First-principles data

r2SCAN with half a core hole run on In-Ga-Zn oxide (amorphous, 2:1:3 metal atomic ratio), O atom (neighbours Ga at 1.86 Å (which has 4 O), Zn at 1.96 Å (4 O), Zn at 2.05 Å (4 O), In at 2.26 Å (6 O)), quenched sample no. 3, free of defects, convolved with a 1 eV broadening function, energies calibrated on the observed peak of ZnO (remark: not checked against measurements; a learned potential made the glass) finished: cross section at the 1st of 2 maxima in the O K-edge NEXAFS spectrum = 1.11 Mb, oxygen K-edge photoabsorption cross section at peak 2 of 2 = 1.17 Mb
r2SCAN with half a core hole run on indium zinc oxide (amorphous, 1 In per 5 Zn), O atom (neighbours Zn at 1.93 Å (which has 4 O), Zn at 1.96 Å (4 O), Zn at 1.99 Å (4 O), Zn at 2.28 Å (4 O)), quenched sample no. 4, free of defects, convolved with a 1 eV broadening function, energies calibrated on the observed peak of ZnO (remark: not checked against measurements; a learned potential made the glass) finished: cross section at the 1st of 3 maxima in the O K-edge NEXAFS spectrum = 1.26 Mb, oxygen K-edge photoabsorption cross section at peak 2 of 3 = 0.70 Mb, O K-edge XANES intensity at the top of peak 3 of 3 (as a cross section) = 0.64 Mb
r2SCAN with a full core hole run on indium zinc oxide (amorphous, 1 In per 1 Zn), O atom (neighbours In at 2.08 Å (which has 6 O), In at 2.15 Å (6 O), In at 2.17 Å (6 O), In at 2.59 Å (6 O)), quenched sample no. 5, free of defects, convolved with a 1 eV broadening function, energies calibrated on the observed peak of ZnO (remark: not checked against measurements; a learned potential made the glass) finished: cross section at the 1st of 4 maxima in the O K-edge NEXAFS spectrum = 0.80 Mb, oxygen K-edge photoabsorption cross section at peak 2 of 4 = 0.93 Mb, O K-edge XANES intensity at the top of peak 3 of 4 (as a cross section) = 0.32 Mb, O K-edge absorption cross section at the 4th of 4 peaks = 0.34 Mb
r2SCAN with half a core hole run on indium zinc oxide (amorphous, 2 In per 1 Zn), O atom (neighbours In at 2.12 Å (which has 5 O), In at 2.16 Å (6 O), In at 2.18 Å (5 O), In at 2.24 Å (5 O)), quenched sample no. 2, free of defects, convolved with a 1 eV broadening function, energies calibrated on the observed peak of ZnO (remark: not checked against measurements; a learned potential made the glass) finished: cross section at the 1st of 3 maxima in the O K-edge NEXAFS spectrum = 1.41 Mb, oxygen K-edge photoabsorption cross section at peak 2 of 3 = 0.90 Mb, O K-edge XANES intensity at the top of peak 3 of 3 (as a cross section) = 0.58 Mb
r2SCAN with half a core hole run on amorphous In-Ga-Zn oxide (In:Ga:Zn = 4:1:1), O atom (neighbours Zn at 1.93 Å (which has 4 O), In at 2.11 Å (6 O), In at 2.15 Å (5 O), In at 2.53 Å (4 O); 3.1 Å from the defect) at an O vacancy (charge 0; the missing O was bonded to 4 In; nearest metals In at 1.8 Å, In at 2.1 Å, In at 2.2 Å, In at 2.8 Å and In at 3.5 Å), 1 eV broadening, energy scale calibrated to ZnO's measured peak (remark: not checked against measurements; a learned potential made the glass; includes a lasting rearrangement of the glass) finished: cross section at the 1st of 4 maxima in the O K-edge NEXAFS spectrum = 1.01 Mb, oxygen K-edge photoabsorption cross section at peak 2 of 4 = 0.86 Mb, O K-edge XANES intensity at the top of peak 3 of 4 (as a cross section) = 0.78 Mb, O K-edge absorption cross section at the 4th of 4 peaks = 0.43 Mb
r2SCAN with a full core hole run on indium zinc oxide (amorphous, 5 In per 1 Zn), O atom (neighbours Zn at 2.06 Å (which has 4 O), In at 2.17 Å (5 O), In at 2.22 Å (6 O), In at 2.33 Å (5 O); 2.49 Å from the defect) at an O vacancy (charge 0; the missing O was bonded to 3 In and 1 Zn; nearest metals In at 2.1 Å, Zn at 2.1 Å, In at 2.1 Å, In at 2.4 Å and In at 3.8 Å), convolved with a 1 eV broadening function, energies calibrated on the observed peak of ZnO (remark: not checked against measurements; a learned potential made the glass; it may ionize in a larger cell) finished: cross section at the 1st of 2 maxima in the O K-edge NEXAFS spectrum = 1.21 Mb, oxygen K-edge photoabsorption cross section at peak 2 of 2 = 0.70 Mb
LAK with a full core hole on r2SCAN geometries run on In-Ga-Zn oxide (amorphous, 3:2:1 metal atomic ratio), O atom (neighbours In at 2.06 Å (which has 5 O), In at 2.07 Å (6 O), In at 2.13 Å (5 O)), quenched sample no. 6, free of defects, convolved with a 1 eV broadening function, energies calibrated on the observed peak of ZnO (remark: not checked against measurements; a learned potential made the glass) finished: cross section at the 1st of 3 maxima in the O K-edge NEXAFS spectrum = 0.94 Mb, oxygen K-edge photoabsorption cross section at peak 2 of 3 = 0.63 Mb, O K-edge XANES intensity at the top of peak 3 of 3 (as a cross section) = 0.70 Mb
r2SCAN with a full core hole run on In-Ga-Zn oxide (amorphous, 10:1:1 metal atomic ratio), O atom (neighbours Ga at 1.88 Å (which has 4 O), In at 2.10 Å (6 O), In at 2.25 Å (5 O), Zn at 2.44 Å (5 O); 3.33 Å from the defect) at an O vacancy (charge +2; the missing O was bonded to 3 In and 1 Ga; nearest metals Ga at 2.0 Å, In at 2.3 Å, In at 2.4 Å, In at 2.9 Å and In at 3.5 Å), convolved with a 1 eV broadening function, energies calibrated on the observed peak of ZnO (remark: not checked against measurements; a learned potential made the glass; includes a lasting rearrangement of the glass) finished: cross section at the 1st of 3 maxima in the O K-edge NEXAFS spectrum = 0.92 Mb, oxygen K-edge photoabsorption cross section at peak 2 of 3 = 0.91 Mb, O K-edge XANES intensity at the top of peak 3 of 3 (as a cross section) = 0.98 Mb
r2SCAN with a full core hole run on indium gallium oxide (amorphous, 1 In per 2 Ga), O atom (of a hydroxyl; neighbours Ga at 1.86 Å (which has 4 O), Ga at 1.88 Å (5 O); H at 0.994 Å; 0.99 Å from the defect) at interstitial H (charge +1; as a hydroxyl; nearest metals Ga at 2.5 Å, Ga at 2.6 Å, Ga at 2.8 Å, Ga at 2.9 Å and In at 3.1 Å), convolved with a 1 eV broadening function, energies calibrated on the observed peak of ZnO (remark: not checked against measurements; a learned potential made the glass; includes a lasting rearrangement of the glass) finished: cross section at the 1st of 3 maxima in the O K-edge NEXAFS spectrum = 1.06 Mb, oxygen K-edge photoabsorption cross section at peak 2 of 3 = 1.20 Mb, O K-edge XANES intensity at the top of peak 3 of 3 (as a cross section) = 0.78 Mb
r2SCAN with a full core hole run on In-Ga-Zn oxide (amorphous, 2:1:2 metal atomic ratio), O atom (neighbours Ga at 1.90 Å (which has 4 O), Zn at 2.02 Å (4 O), In at 2.13 Å (5 O), In at 2.32 Å (5 O); 1.67 Å from the defect) at an O vacancy (charge +2; the missing O was bonded to 2 In, 1 Ga and 1 Zn; nearest metals Ga at 1.6 Å, Zn at 2.1 Å, In at 2.6 Å, In at 2.8 Å and Zn at 3.4 Å), convolved with a 1 eV broadening function, energies calibrated on the observed peak of ZnO (remark: not checked against measurements; a learned potential made the glass) finished: cross section at the 1st of 4 maxima in the O K-edge NEXAFS spectrum = 1.16 Mb, oxygen K-edge photoabsorption cross section at peak 2 of 4 = 0.67 Mb, O K-edge XANES intensity at the top of peak 3 of 4 (as a cross section) = 0.46 Mb, O K-edge absorption cross section at the 4th of 4 peaks = 0.48 Mb
r2SCAN with a full core hole run on amorphous In-Ga-Zn oxide (In:Ga:Zn = 2:3:1), O atom (neighbours Ga at 1.80 Å (which has 4 O), Ga at 1.89 Å (4 O), Zn at 2.14 Å (5 O)), defect-free, quenched sample 7, 1 eV broadening, energy scale calibrated to ZnO's measured peak (remark: not checked against measurements; a learned potential made the glass) finished: cross section at the 1st of 3 maxima in the O K-edge NEXAFS spectrum = 1.28 Mb, oxygen K-edge photoabsorption cross section at peak 2 of 3 = 0.99 Mb, O K-edge XANES intensity at the top of peak 3 of 3 (as a cross section) = 0.40 Mb
r2SCAN with half a core hole run on In-Ga-Zn oxide (amorphous, 1:1:2 metal atomic ratio), O atom (neighbours Ga at 1.97 Å (which has 4 O), Ga at 1.98 Å (4 O), Zn at 1.99 Å (4 O), In at 2.31 Å (5 O); 1.99 Å from the defect) at an O vacancy (charge +2; the missing O was bonded to 1 Ga and 3 Zn; nearest metals Zn at 1.7 Å, Zn at 2.4 Å, Ga at 2.4 Å, Zn at 3.0 Å and Ga at 3.3 Å), convolved with a 1 eV broadening function, energies calibrated on the observed peak of ZnO (remark: not checked against measurements; a learned potential made the glass; includes a lasting rearrangement of the glass) finished: cross section at the 1st of 4 maxima in the O K-edge NEXAFS spectrum = 1.13 Mb, oxygen K-edge photoabsorption cross section at peak 2 of 4 = 0.72 Mb, O K-edge XANES intensity at the top of peak 3 of 4 (as a cross section) = 0.70 Mb, O K-edge absorption cross section at the 4th of 4 peaks = 0.66 Mb
LAK with a full core hole on r2SCAN geometries run on In-Ga-Zn oxide (amorphous, 1:3:2 metal atomic ratio), O atom (of a hydroxyl; neighbours Zn at 1.95 Å (which has 5 O), In at 2.10 Å (6 O); H at 0.983 Å; 0.98 Å from the defect) at interstitial H (charge +1; as a hydroxyl; nearest metals Zn at 2.3 Å, In at 2.6 Å, Ga at 2.8 Å, Zn at 2.9 Å and Ga at 2.9 Å), convolved with a 1 eV broadening function, energies calibrated on the observed peak of ZnO (remark: not checked against measurements; a learned potential made the glass; includes a lasting rearrangement of the glass) finished: absorption cross-section at the only O K-edge peak = 1.38 Mb
LAK with a full core hole on r2SCAN geometries run on In-Ga-Zn oxide (amorphous, 1:4:1 metal atomic ratio), O atom (neighbours Zn at 1.93 Å (which has 5 O), Zn at 1.95 Å (4 O), Ga at 2.05 Å (5 O), In at 2.47 Å (4 O); 3.47 Å from the defect) at an O vacancy (charge 0; the missing O was bonded to 1 In, 1 Ga and 1 Zn; nearest metals Ga at 1.5 Å, In at 1.8 Å, Zn at 2.5 Å, Ga at 3.3 Å and Ga at 3.5 Å), convolved with a 1 eV broadening function, energies calibrated on the observed peak of ZnO (remark: not checked against measurements; a learned potential made the glass) finished: cross section at the 1st of 3 maxima in the O K-edge NEXAFS spectrum = 1.02 Mb, oxygen K-edge photoabsorption cross section at peak 2 of 3 = 0.78 Mb, O K-edge XANES intensity at the top of peak 3 of 3 (as a cross section) = 0.42 Mb
r2SCAN with half a core hole run on In-Ga-Zn oxide (amorphous, 1:2:1 metal atomic ratio), O atom (neighbours Ga at 1.81 Å (which has 4 O), Zn at 2.04 Å (5 O), In at 2.11 Å (6 O)), quenched sample no. 7, free of defects, convolved with a 1 eV broadening function, energies calibrated on the observed peak of ZnO (remark: not checked against measurements; a learned potential made the glass) finished: cross section at the 1st of 3 maxima in the O K-edge NEXAFS spectrum = 0.95 Mb, oxygen K-edge photoabsorption cross section at peak 2 of 3 = 0.92 Mb, O K-edge XANES intensity at the top of peak 3 of 3 (as a cross section) = 1.02 Mb
r2SCAN with half a core hole run on amorphous InGaZnO4 of low density (5.24 g/cm³), O atom (neighbours Ga at 1.86 Å (which has 4 O), Ga at 2.02 Å (5 O), In at 2.24 Å (6 O), In at 2.37 Å (5 O); 3.37 Å from the defect) at an O vacancy (charge 0; the missing O was bonded to 2 Ga and 1 Zn; nearest metals Zn at 1.5 Å, Ga at 1.5 Å, Ga at 2.6 Å, In at 3.3 Å and In at 3.8 Å), 1 eV broadening, energy scale calibrated to ZnO's measured peak (remark: not checked against measurements; a learned potential made the glass; includes a lasting rearrangement of the glass) finished: cross section at the 1st of 3 maxima in the O K-edge NEXAFS spectrum = 0.90 Mb, oxygen K-edge photoabsorption cross section at peak 2 of 3 = 0.95 Mb, O K-edge XANES intensity at the top of peak 3 of 3 (as a cross section) = 1.07 Mb